* Zr$_2$SSe$_2$Te (space group P3m1): r²SCAN+rVV10 density of states within about 0.4 eV of the Fermi level 0.347 states/eV per atom
* Zn$_2$Cd$_3$Sn$_3$O$_8$ (space group P4mm): DFT-LDA density of states within about 0.4 eV of the Fermi level 0.165 states/eV per atom
* lithium iron nitride (space group Ibam), -1% [010] uniaxial strain: DFT (PBEsol) density of states within about 0.4 eV of the Fermi level 0.380 states/eV per atom, spin polarisation near the Fermi level -29.22 %, largest spin moment on one atom 0.542 μB, energy relative to the unstrained cell 0.838 meV/atom, uniaxial stress, positive in tension -2.465 GPa
* NbW$_2$MoS$_8$ (space group P3m1): DFT (PBEsol) (remark: doubtful) density of states within about 0.4 eV of the Fermi level 0.183 states/eV per atom
* Al$_2$B$_4$N$_5$As (space group P$\bar{3}$m1): PBE+D3(BJ) density of states within about 0.4 eV of the Fermi level 0.238 states/eV per atom
* Pd$_4$GeSi$_3$ (space group Pmc2$_1$): DFT (PBEsol) density of states within about 0.4 eV of the Fermi level 0.264 states/eV per atom
* HfNbO4 (space group I41/amd), +0.75% biaxial strain parallel to (100): DFT (PBE) (remark: doubtful: the average over energy may be far from the value at the Fermi level itself, and can even change the other way) density of states within about 0.4 eV of the Fermi level 0.623 states/eV per atom
* Hf$_4$CN$_3$ (space group C2/m), C2/m configuration 2 prior to optimization: r²SCAN+rVV10 density of states within about 0.4 eV of the Fermi level 0.236 states/eV per atom
* cubic spinel copper(II) chromite: DFT (PBEsol) (remark: doubtful) density of states within about 0.4 eV of the Fermi level 0.513 states/eV per atom, spin polarisation near the Fermi level 98.24 %
* NbMoS$_4$ (space group P$\bar{3}$m1), biaxially strained by +1.6% in the (0001) plane, cell otherwise fixed: r²SCAN+rVV10 (remark: doubtful: the average over energy may be far from the value at the Fermi level itself, and can even change the other way) density of states within about 0.4 eV of the Fermi level 0.347 states/eV per atom
* Au10SnBi (space group C2), +1.6% uniaxial strain along [100]: DFT (PBE) density of states within about 0.4 eV of the Fermi level 0.317 states/eV per atom, energy relative to the unstrained cell 0.882 meV/atom, uniaxial stress, positive in tension 0.925 GPa
* HfZrTi$_2$Si$_8$ (space group Cm): r2SCAN meta-GGA density of states within about 0.4 eV of the Fermi level 0.250 states/eV per atom
* tungsten disulphide (space group P2$_1$/c), -1% [001] uniaxial strain: GFN1-xTB (tight binding) density of states within about 0.4 eV of the Fermi level 0.227 states/eV per atom, energy relative to the unstrained cell 0.794 meV/atom, uniaxial stress, positive in tension -1.727 GPa
* TaNbC$_2$ (space group P$\bar{6}$m2), P$\bar{6}$m2 site ordering, fraction of unlike pairs = 33%: DFT (PBEsol) (remark: doubtful) density of states within about 0.4 eV of the Fermi level 0.450 states/eV per atom
* Pd$_3$As (space group I$\bar{4}$), biaxially strained by -1% in the (001) plane: DFT (PBEsol) density of states within about 0.4 eV of the Fermi level 0.424 states/eV per atom, energy relative to the unstrained cell 1.333 meV/atom, mean in-plane stress, positive in tension -1.505 GPa
* Ta$_3$WO$_8$ (space group Immm), pressure: 20 GPa: AM05 density of states within about 0.4 eV of the Fermi level 0.394 states/eV per atom